{"formula": "gaseous AlO2", "case": "name: aluminium dioxide", "xc": "ωB97M-V without VV10//ωB97X-D3(BJ)", "dipole moment [D]": 3.38}
{"formula": "α-cristobalite SiO2(101) slab with single (Q3) silanols at a coverage of 4.9 nm⁻²", "case": "Hf atom (in C6H19HfInN3O2; bonded to O and 3 N) of the adsorbed product of the step In-O-H* + Hf(NMe2)4 → In-O-Hf(NMe2)3* + HNMe2 (earlier: InMe3 binds at O-H and loses Me as CH4, then H2O replaces the grafted group's Me with OH, releasing CH4 (twice)), adsorbate coverage of 0.61 per nm²", "xc": "HSE06 ΔSCF on r2SCAN+rVV10 geometries", "remark": "not checked against measurements; the product may have lower forms; less sure for a transition metal in a compound", "Hf 4f7/2 core-level shift referenced to Hf bound to 4 N in gaseous TDMAH [eV]": 1.27}
{"formula": "monoclinic hafnium oxide", "sg": "P21/c, No. 14", "case": "Al-vacancy pair (AlHf–VO), charge +2, spin 1/2, on the O site with 3 Hf at a mean 2.08 Å, about C1 symmetry, nucleus: Al with 5 O at 1.85 to 1.91 Å, part of the defect, 1.86 Å from the atom with the most spin", "xc": "r2SCAN on HSE06 geometries", "e²qQ/h of ²⁷Al [MHz]": 5.56, "Voronoi spin population of the atom [electrons]": -0.010}
{"formula": "aqueous conversion of [In(C6H6O7)(H2O)4]⁺ (pentagonal bipyramidal, singlet, ligand bound by 1 alcohol OH and 2 carboxyl O, protonated at carboxyl O and coordinated alcohol O) to [In(C6H6O7)(H2O)6]⁺ (pentagonal bipyramidal, singlet, ligand bound by 1 carboxyl O, protonated at alcohol O and carboxyl O)", "case": "balanced by liquid water; ligand, in any protonation state: citrate", "xc": "ωB97M-V/SMD//B3LYP-D4 with no outer waters", "remark": "not checked against measurements", "Gibbs energy change under standard-state conditions at 25 °C [kJ/mol]": 23.1}
{"formula": "a-InGaZnO4 obtained at a quenching rate of 3 K ps⁻¹", "case": "O atom (neighbours Ga at 1.86 Å (which has 4 O), Ga at 1.99 Å (5 O), In at 2.23 Å (5 O), In at 2.28 Å (5 O); 2.23 Å from the defect) at an O vacancy holding one H (charge -1; as H on metal; the missing O was bonded to 3 In; nearest metals In at 1.6 Å, In at 2.1 Å, In at 2.2 Å, Ga at 2.9 Å and Ga at 3.5 Å)", "xc": "LAK ΔSCF on r2SCAN geometries", "remark": "not checked against measurements; a learned potential made the glass; metals trap two of the electrons, and in HSE06 such forms are almost never as stable as charge +1; without the cell's charged background, about 0.2 eV higher per unit of positive charge", "O 1s core-level binding energy shift relative to the O average in the defect-free film [eV]": 0.33}
{"formula": "H-covered 2×2 GaP(001) surface", "case": "neutral Al atom on Ga's site, one hydrogen atom per dimer, 1.18 nm² surface cell", "xc": "r2SCAN+rVV10", "mean distance from Al in the second atomic layer to its bonded host neighbours [Å]": 2.39, "mean length of the Al atom's bonds to the host (in the fourth atomic layer) [Å]": 2.39, "mean Al-host bond distance (Al in the 6th atomic layer) [Å]": 2.36, "mean length of the Al atom's bonds to the host (in the eighth atomic layer) [Å]": 2.37, "mean length of the Al atom's bonds to the host (in the tenth atomic layer) [Å]": 2.36}
{"formula": "amorphous Al2O3 layer between (110)-oriented molybdenum electrodes with an additional 6.2 oxygen atoms per square nanometre", "case": "O atom (bonded to 2 Al at 1.75 to 1.83 Å and 1 Mo at 2.17 Å; bonded to the added Mo; 3.7 Å into the amorphous Al2O3 from the electrode's outer plane) at Mo on Al's site (1.9 Å into the amorphous Al2O3 from the electrode's outer plane) in a stack", "xc": "LAK ΔSCF on r2SCAN geometries", "remark": "atoms' shifts narrowly missed their lab check; one small model of the interface; the stack has a lower, rebuilt form; includes a wider rearrangement of the stack; the oxide's binding energies are probably too high", "EB(O 1s) relative to EF, calibrated to one measured peak [eV]": 530.59}
{"formula": "ZrO2 in the polar orthorhombic Pca2_1 phase", "case": "(001) film, -2% biaxial strain, homogeneous switching with exchange of the polar and spacer layers", "xc": "RPA@r2SCAN on r2SCAN+rVV10 geometries", "remark": "not checked against measurements", "ferroelectric switching barrier [meV per formula unit]": 47.1}
{"formula": "gaseous GaH2Et⁻", "case": "doublet, anion of: ethyldihydridogallium", "xc": "ωB97X-D3(BJ)", "zero-point vibrational energy [eV]": 2.059}
{"formula": "*CH2 → *CH + *H on Mo3Si(110) (Si-terminated)", "xc": "RPBE//rev-vdW-DF2", "Ea from the adsorbed reactant [eV]": 0.58}
{"formula": "cubic diamond (carbon)", "case": "substitutional Li (LiC), charge -3, atom: C with 3 C at 1.48 Å and 1 Li at 1.73 Å, 1.7 Å from the defect", "xc": "r2SCAN ΔSCF", "remark": "such values missed their lab check", "C 1s XPS chemical shift relative to the defect-free host [eV]": -5.85, "initial-state contribution to the C 1s core-level shift relative to the perfect crystal [eV]": -5.91, "core-hole screening component of the carbon 1s XPS chemical shift vs. the defect-free crystal [eV]": 0.06}
{"formula": "scission of surface-bound MoO(OH)I2 into surface-bound MoOI2 and OH on Mo(111)", "xc": "harmonic transition-state theory on optB88-vdW//rev-vdW-DF2", "remark": "the same calculation in rev-vdW-DF2 missed its lab check on barriers; the barrier may be far too high, as the path may not begin at the reactant's lowest pose; only an estimate, as no saddle converged", "log10 kf(200 °C) in s⁻¹": 3.0, "log10 kf(300 °C) in s⁻¹": 4.8, "log10 kf(400 °C) in s⁻¹": 6.0}
{"formula": "pristine Ru(0001)", "case": "tetrakis(ethylmethylamido)hafnium adsorbed on a full inhibitor layer of trimethoxy(propyl)silane (bound by Si(nPr)(OMe)3 → SiC6H15O3* + ½ H2; 1.9 per nm²), cell footprint 1.57 nm²", "xc": "transition-state theory on rev-vdW-DF2//r2SCAN+rVV10", "remark": "not checked against measurements; with estimated vibrations", "log10 of the rate constant for non-dissociative desorption in s⁻¹ at 150 °C": 12.8}
{"formula": "amorphous In-Ga-Zn oxide (In:Ga:Zn = 3:1:1)", "case": "In atom (neighbours O at 2.07, 2.16, 2.17 and 2.19 Å; H at 1.85 Å; nearest metal In at 3.13 Å; 1.85 Å from the defect) at an O vacancy holding two H (charge 0; as two H on metals; the missing O was bonded to 3 In; nearest metals In at 2.0 Å, In at 2.2 Å, In at 2.5 Å, Zn at 2.6 Å and In at 3.6 Å)", "xc": "DFT-r2SCAN", "remark": "such values missed their lab check, which had only other elements; a learned potential made the glass", "C_Q (e²qQ/h) of ¹¹⁵In [MHz]": 174, "asymmetry ηQ of the quadrupole coupling tensor": 0.88}
{"formula": "the reaction BC* → B* + C* on Si-terminated tetragonal MoSi2(112)", "xc": "harmonic transition-state theory on RPBE//rev-vdW-DF2", "remark": "the saddle has no imaginary mode on a rigid slab; the surface itself rearranges", "log10 kf(200 °C) in s⁻¹": -7.1, "log10 kf(300 °C) in s⁻¹": -3.6, "log10 kf(400 °C) in s⁻¹": -1.1}
{"formula": "H interstitial in amorphous In-Ga-Zn-O (In:Ga:Zn = 1:3:6)", "case": "sample #8 (154 atoms), Fermi level at the CBM, relative to ½H2", "xc": "DD-PBE0", "remark": "a learned potential made the glass; not checked against measurements", "minimum formation energy among the sites for charge +1 [eV]": -0.41, "most-stable-site formation energy (charge -1, only hydridic H counted at -1) [eV]": -0.01}
{"formula": "diamond cubic Si", "sg": "Fd-3m", "case": "interstitial As, charge 0, spin 1/2, about Cs symmetry, nucleus: Si with 4 Si at 2.36 to 2.39 Å, 3.04 Å from the atom with the most spin, mean of 2 alike", "xc": "PBEsol on HSE06 geometries", "remark": "the isotropic part lacks core polarization", "²⁹Si Fermi contact term [MHz]": -63.0, "axial component b of the ²⁹Si hyperfine tensor (A∥ = a + 2b) [MHz]": -1.28}
{"formula": "β-silicon nitride", "case": "vacancy-H pair (V_Si–H_i), ground-state configuration in each charge state", "xc": "DFT-HSE06", "remark": "not checked against measurements", "relaxation volume of the defect with charge -3, electron chemical potential at the VBM [Å^3]": 5.1, "relaxation volume in charge state -3 with the Fermi level at the conduction band minimum [Å^3]": -1.5, "biaxial strain coefficient of the formation energy ((001) plane, tensile strain positive) in charge state -3, Fermi energy at the valence-band maximum [meV/%]": -70, "lowest slope of formation energy vs. tensile strain among defect orientations, uniaxial stress along [100], charge -3, Fermi level at the valence band maximum [meV/%]": -45, "maximum strain derivative of the defect formation energy over orientations, uniaxial tension along [100], charge state -3, Fermi level at the VBM [meV/%]": 30}
{"formula": "gas-phase dissociative ionization e⁻ + Me2CO → CH3C(O)CH2 + H⁺ + 2 e⁻", "case": "parent molecule: acetone", "xc": "CCSD(T)//ωB97X-D3(BJ)", "0 K thermochemical threshold energy [eV]": 17.71}
{"formula": "BaIr2P2", "sg": "I4/mmm", "case": "r2SCAN structure", "xc": "HSE06 + Boltzmann transport with a constant mean free path", "remark": "not checked against measurements", "three-axis average of the transverse orbital MR at a field-mean free path product of 100 T nm [%]": 0.55, "three-axis average of the transverse orbital MR at a field-mean free path product of 1000 T nm [%]": 23, "orbital contribution to the longitudinal magnetoresistance at Bλ = 100 T nm, averaged over x, y and z [%]": 0.26, "orbital contribution to the longitudinal magnetoresistance at Bλ = 1000 T nm, averaged over x, y and z [%]": 11}
{"formula": "surface step AlH(CH3)2Cl* + TiCl3* → Al(CH3)2Cl* + TiHCl3* on the aluminum-terminated (110) face of Al3Ti", "xc": "harmonic transition-state theory on RPBE//rev-vdW-DF2", "remark": "an adsorbate has partly split; further bonds break past the saddle", "log10(k_rev/s⁻¹) at 300 °C, per site at unit coverages": 4.8}
{"formula": "bare TiSi2(001) in the C54 phase", "case": "reaction HfCl4 → HfCl3* + Cl*, cell footprint 1.57 nm²", "xc": "rev-vdW-DF2//r2SCAN+rVV10", "remark": "not checked against measurements; other bonds change too; the product is barely a minimum; the slab has a lower form", "reaction energy before product desorption, relative to the separated reactants [eV]": -3.22}
{"formula": "*CHCHCHCHCH + *O → *CHCHCHCHC + *OH on Ir(111)", "xc": "r2SCAN+rVV10//rev-vdW-DF2", "remark": "the same calculation in rev-vdW-DF2 missed its lab check", "activation barrier from reactants adsorbed at infinite separation [eV]": 1.40}
{"formula": "amorphous WO3 with 4.1 OH per nm² (a model of tungsten's native oxide)", "case": "reaction O-H* + Hf(MeCp)2Me2 → O-Hf(MeCp)2Me* + CH4 (Hf(MeCp)2Me2 = dimethylbis(methylcyclopentadienyl)hafnium), 1.46 nm² cell, gas at 10 Pa", "xc": "transition-state theory on HSE06-D3(BJ)//r2SCAN+rVV10", "remark": "r2SCAN+rVV10 missed its lab check on sticking probabilities; one patch of a glass that a learned potential made", "base-10 logarithm of the per-site net rate in s⁻¹ at 150 °C, assuming no competing reactions": 4.1, "base-10 logarithm of the per-site net rate in s⁻¹ at 250 °C, assuming no competing reactions": 4.1, "base-10 logarithm of the per-site net rate in s⁻¹ at 350 °C, assuming no competing reactions": 4.0, "base-10 logarithm of the per-site net rate in s⁻¹ at 450 °C, assuming no competing reactions": 3.8}